When Au$_3$AgNi$_2$ [P4/mmm] is calculated with DFT (PBEsol), the V/N is 14.7 Å3/atom.

We ran DFT-LDA on Tl$_3$In$_5$S$_4$ [P3m1] (remark: doubtful: it includes the strain energy of another functional's geometry) and found that its mixing enthalpy with respect to P$\bar{3}$m1 In$_2$S and P$\bar{3}$m1 Tl$_2$S is -0.640 meV per atom.

When ScGaAl2N4 [P2/m] is calculated with TM, the V/N is 9.4 Å3/atom.

When Y2PdAg [P4/mmm] (+1% biaxial strain in the (110) plane) is calculated with hybrid DFT (HSE06), the N(E) within ~0.2 eV of E$_F$ is 0.570 states/eV per atom, the E(ε) − E(0) is 1.767 meV per atom and the mean biaxial stress (tension positive) is 1.230 GPa.

We ran SCAN+rVV10 on CoRuF$_6$ [R$\bar{3}$] (under an applied pressure of 3 GPa) and found that its magnetization M is 0.62 μ_B/atom.

When Mn$_2$PtGe [P4/mmm] is calculated with AM05 (remark: without LO-TO splitting), the highest Γ-point phonon frequency is 272 cm⁻¹.

When ZnTe [F-43m] (+2.4% uniaxial strain along [110], other dimensions held) is calculated with DFT (r2SCAN), the E(ε) − E(0) is 4.138 meV per atom and the uniaxial stress (+ tensile, − compressive) is 1.983 GPa.

We ran DFT-LDA on Nb$_3$W$_5$ [Im$\bar{3}$m] and found that its theoretical E$_g$ is 0.00 eV.

We ran DFT (PBEsol) on ScTiNO$_2$ [I2$_1$2$_1$2$_1$] and found that its lowest ω$_{opt}$(Γ) (< 0 if imaginary) is -65.20 cm⁻¹, its mean clamped-ion dielectric constant is 8.377 and its mean long-wavelength refractive index is 2.894.

When TiTaW2 [Pmmm] is calculated with hybrid DFT (HSE06), the theoretical E$_g$ is 0.00 eV.

We ran DFT (PBEsol) on PbSiGe2 [Pmm2] and found that its Debye characteristic temperature from elastic data is 255.9 K.

When Mg2ZnCd3Se3Te3 [Cm] is calculated with PET-MAD-S 1.6 (machine-learned potential), the incompressibility is 42 GPa.

When InAlPAs [Pmm2] (under uniaxial strain of -1.5% in the [001] direction) is calculated with hybrid DFT (HSE06) (remark: without LO-TO splitting), the highest Γ-point phonon frequency is 415 cm⁻¹.

When BaCa$_2$S$_3$ [P$\bar{3}$m1] is calculated with vdW-DF-cx, the theoretical E$_g$ is 2.06 eV.

When SiGe [P63mc] (+0.5% biaxial strain in the (10-10) plane) is calculated with DFT (r2SCAN), the lowest ω$_{opt}$(Γ) (< 0 if imaginary) is 67.82 cm⁻¹.

We ran GW (G0W0@HSE06) on Zn$_3$CdO$_2$S$_2$ [C2] (+3% equibiaxial strain in (001), other strain components zero) and found that its theoretical minimum direct band gap is 2.357 eV.

We ran MACE-MPA-0 (machine-learned potential) on Na2MgSnSe4 [I-4] (remark: doubtful: it relaxed to a cell whose proportions differ from the given one's by over 8%) and found that its formation energy from the elements is -0.91 eV per atom.

When ordered Ga$_{0.2}$Al$_{0.8}$N [I4/m] (under an applied pressure of 8 GPa) is calculated with DFT (r2SCAN), the V/N is 8.2 Å3/atom.

When RbTlCuAuI$_4$ [C2] (under uniaxial strain of +0.5% in the [100] direction) is calculated with hybrid DFT (HSE06) (remark: without LO-TO splitting), the highest Γ-point phonon frequency is 243 cm⁻¹.

When SrZnAs [C2/m] is calculated with DFT (PBEsol) (remark: doubtful), the mean clamped-ion dielectric constant is 12.99 and the mean long-wavelength refractive index is 3.604.

We ran PET-OMat-S+D3(BJ) (machine-learned potential) on MgScNS [P4/mmm] and found that its Hill shear modulus is 95.56 GPa, its Young's modulus E in the Hill approximation is 229.4 GPa, its elastic modulus C$_{11}$ is 311.1 GPa, its elastic modulus C$_{12}$ is 66.63 GPa, its elastic modulus C$_{13}$ is 45.57 GPa and its elastic modulus C$_{33}$ is 228.1 GPa.

When FeCo$_4$Pd [P2/m] is calculated with DFT (r2SCAN), the mean bond length between the Fe site and its 12 nearest neighbours is 2.577 Å.

We ran MACE-MPA-0 (machine-learned potential) on CsAuHgTe$_2$ [Cmme] and found that its Hill shear modulus is 4.35 GPa, its Young's modulus E in the Hill approximation is 11.87 GPa, its ν$_{VRH}$ is 0.366, its longitudinal sound speed in the polycrystalline material is 1.768 km s⁻¹, its S-wave velocity of the polycrystalline material is 0.814 km s⁻¹ and its Debye characteristic temperature from elastic data is 79.98 K.

When LaPtCu$_4$ [P$\bar{6}$m2] (fixed SrPtCu$_4$ cell) is calculated with HISS+SOC, the theoretical E$_g$ is 0.00 eV.

We ran PET-MAD-S 1.6 (machine-learned potential) on Li$_2$CdGeS$_2$Te$_2$ [Fmm2] and found that its Hill shear modulus is 15.82 GPa, its Young's modulus E in the Hill approximation is 41.09 GPa, its ν$_{VRH}$ is 0.299, its longitudinal sound speed in the polycrystalline material is 3.633 km s⁻¹, its S-wave velocity of the polycrystalline material is 1.947 km s⁻¹ and its Debye characteristic temperature from elastic data is 219.2 K.

We ran SCAN+rVV10 on YPdAl$_2$ [Cmcm] (remark: doubtful: it includes the strain energy of another functional's geometry) and found that its formation energy from the elements is -0.95 eV per atom.

When L12 Pd$_3$Au [Pm$\bar{3}$m] is calculated with DFT-LDA, the theoretical E$_g$ is 0.00 eV.

When ZrNb$_4$ [R$\bar{3}$m] is calculated with DFT (r2SCAN), the lowest ω$_{opt}$(Γ) (< 0 if imaginary) is 108.3 cm⁻¹.

When ordered Hf$_{0.25}$Zr$_{0.75}$F$_2$ [R3m] is calculated with HSE06+D3, the density is 6.023 g cm⁻³, the average nearest-neighbor distance is 2.205 Å, the unit-cell parameter a is 6.114 Å, the c-axis lattice parameter is 15.43 Å and the mean bond length between the F site and its 3 nearest neighbours is 2.234 Å.

When KAgCdS2 [P2/c] is calculated with SevenNet-l3i5 (machine-learned potential), the V/N is 27.9 Å3/atom.

We ran DD-PBE0+SOC on In$_2$B$_2$O$_4$SeS [Cm] and found that its theoretical E$_g$ is 2.84 eV.

When BaSiTeO$_6$ [P$\bar{6}$c2] is calculated with r²SCAN+D3(BJ)-ATM, the V/N is 13.8 Å3/atom.